Simulation summary

* LaCoPoO$_6$ (space group #149), +3% biaxial strain parallel to (0001): GGA-PBEsol (remark: doubtful) mean electronic relative permittivity 10.48, long-wavelength refractive index (mean over directions) 3.238
* LaYS$_2$ (space group #123): MACE-MPA-0 (machine-learned potential) volume 23.5 Å³ per atom